1. Hf6PdGa2 (space group P-62m): BLYP density of states N(E) averaged over approximately E_F ± 0.4 eV 0.924 states/eV per atom
2. Sc2GeSe (space group P4/mmm): HSE06 density of states N(E) averaged over approximately E_F ± 0.4 eV 0.177 states/eV per atom
3. Mo2WTaSe8 (space group Imm2, No. 44): rev-vdW-DF2 density of states N(E) averaged over approximately E_F ± 0.4 eV 0.278 states/eV per atom
4. BiZr2As (space group P6_3/mmc, No. 194): r²SCAN density of states N(E) averaged over approximately E_F ± 0.4 eV 0.328 states/eV per atom
5. L10 FeNi (space group P4/mmm): r²SCAN density of states N(E) averaged over approximately E_F ± 0.4 eV 0.621 states/eV per atom, degree of spin polarisation around E_F -58.85 %, Voigt–Reuss–Hill shear modulus 80.84 GPa, polycrystalline Young's modulus (Hill) 212.9 GPa, largest local magnetic moment (spin contribution) 2.923 μ_B, Poisson's ratio (Hill) 0.317; vs measured: Fe0.5Ni0.5 (alloy, Fm-3m): ordered moment = 2.54 μB (single crystal, for Fe, 300 K, disordered, neutron scattering)
6. NiPdHf2Si4 (space group Pm, No. 6), neutral palladium on the silicon site (site 3 of 4), 32-atom cell: HISS density of states N(E) averaged over approximately E_F ± 0.4 eV 0.344 states/eV per atom
7. TiV2MoN4 (space group P3m1): HSE06 density of states N(E) averaged over approximately E_F ± 0.4 eV 0.253 states/eV per atom
8. Al4Ga3AgCa2 (space group C222, No. 21), mercury substituting for gallium (4-fold site), 1 in 9: HSE06 density of states N(E) averaged over approximately E_F ± 0.4 eV 0.243 states/eV per atom
9. Ca2ScPd4Ge3 (space group P-4m2), Sb substituting for Ge (8-fold site), 16.7% Sb: PBEsol density of states N(E) averaged over approximately E_F ± 0.4 eV 0.547 states/eV per atom
10. Al3Ir (space group P6_3/mmc, No. 194), mercury substituting for aluminum (3-fold site), 4.17% Hg: HSE06 density of states N(E) averaged over approximately E_F ± 0.4 eV 0.144 states/eV per atom
11. PdZrMg (space group P31m, No. 157): HSE06 (remark: doubtful: the average over energy may be far from the value at the Fermi level itself, and can even change the other way) density of states N(E) averaged over approximately E_F ± 0.4 eV 0.664 states/eV per atom
12. FeScC2 (space group P4/nmm, No. 129), nickel substituting for iron, 1 in 8: GAM density of states N(E) averaged over approximately E_F ± 0.4 eV 0.444 states/eV per atom, degree of spin polarisation around E_F -49.49 %, total magnetization of the cell 6.409 μ_B, largest local magnetic moment (spin contribution) 1.710 μ_B
13. Mn3CrTa2 (space group R-3m, No. 166): r2SCAN+rVV10 (remark: doubtful) density of states N(E) averaged over approximately E_F ± 0.4 eV 0.748 states/eV per atom, degree of spin polarisation around E_F 24.89 %, largest local magnetic moment (spin contribution) 2.275 μ_B
14. BiInMg2 (space group P4/mmm, No. 123), tin substituting for bismuth, 1 in 8: PBEsol density of states N(E) averaged over approximately E_F ± 0.4 eV 0.389 states/eV per atom
15. CrMoBa2O6 (space group Fm-3m, No. 225), aluminum substituting for molybdenum, 1 in 4: HISS density of states N(E) averaged over approximately E_F ± 0.4 eV 0.070 states/eV per atom, degree of spin polarisation around E_F -99.92 %, total magnetization of the cell 11 μ_B, largest local magnetic moment (spin contribution) 2.576 μ_B
16. W6NbTa (space group P4/mmm, No. 123): BLYP density of states N(E) averaged over approximately E_F ± 0.4 eV 0.428 states/eV per atom
17. Sn2Ir2Ca (space group Cmme, No. 67), strontium substituting for calcium, 1 in 6: HSE06 density of states N(E) averaged over approximately E_F ± 0.4 eV 0.381 states/eV per atom
18. AlRh2Mg (space group P4/mmm, No. 123), cadmium substituting for magnesium, 1 in 8: MS-B86bl density of states N(E) averaged over approximately E_F ± 0.4 eV 0.303 states/eV per atom
19. delta-Ni2Al3, zinc substituting for nickel, 1 in 12: OFR2 density of states N(E) averaged over approximately E_F ± 0.4 eV 0.253 states/eV per atom
20. V5S4 (space group I4/m), Cl substituting for S, 1 in 12: LDA density of states N(E) averaged over approximately E_F ± 0.4 eV 0.681 states/eV per atom
21. Sc5CSe4 (space group I4/m, No. 87), chlorine substituting for selenium, 1 in 12: HISS density of states N(E) averaged over approximately E_F ± 0.4 eV 0.374 states/eV per atom
22. Al3CuPt4Sr2 (space group P-4m2, No. 115): MS0 density of states N(E) averaged over approximately E_F ± 0.4 eV 0.426 states/eV per atom
23. Ga4Zn3PdSr2 (space group C222, No. 21), germanium substituting for gallium (site 2 of 3), 1 in 12: HSE06 density of states N(E) averaged over approximately E_F ± 0.4 eV 0.351 states/eV per atom
24. Al4Cu3AgLa2 (space group P-4m2, No. 115), neutral lanthanum on the aluminum site (site 1 of 3), 30-atom cell: r2SCAN+SOC density of states N(E) averaged over approximately E_F ± 0.4 eV 0.573 states/eV per atom